[DFT-r2SCAN] La-Co-Sn compound La2CoSn4 (Amm2, orthorhombic), wavelength: 633, thickness: 10: yellowness b* = 4, chroma C* = 4, share of sunlight that a flat surface absorbs = 47 %, transmittance of daylight through a film 10 nm thick = 25 %, width of the hyperbolic range of photon energy = 0.00 eV, contrast of the reflectance between polarisations at 633 nm = 5 points